DFT results

Compound; Space group; Theory; Remark; E_form [eV atom⁻¹]
MgAg2HfSe4; I-4; r²SCAN; -; -0.9
rhombohedral CsRbBr2Cl4; R-3m, #166; r²SCAN; -; -1.3
tetragonal Mn5Fe2Ni7; P4/mmm, #123; GGA-PBEsol; -; 0.1
Pd3Co3Pt2Ni2; P4mm; MACE-MPA-0 (machine-learned potential); -; 0.0
MgYIr4; F-43m; HSE; -; -0.6
orthorhombic TaMo3Ni2Co2; Fmm2, #42; HSE; -; 0.2
orthorhombic In3B2As5; Imm2, #44; PET-OMAD-S (machine-learned potential); -; 0.1
tetragonal CoNi3; P4/nmm, #129; HSE; doubtful: the cell isn't fully relaxed; 0.0
cubic LiHfRhGe; F-43m, #216; PET-OMAD-S (machine-learned potential); -; -0.7
trigonal Tl2CuNiCl6; P-3m1, #164; r²SCAN; -; -1.0
monoclinic Cr5Al; C2/m, #12; GGA-PBEsol; -; 0.0
Sc2PtAl4Ge2; I4/mmm; GGA-PBEsol; -; -0.7
cubic SnZn3; Pm-3m, #221; HSE; -; 0.1
Hg3SnSe3Te; Amm2; r²SCAN; -; -0.2
orthorhombic Ca2PdGa3; Fmmm, #69; r²SCAN; -; -0.6
hexagonal VRuGa; P63/mmc, #194; HSE; -; -0.4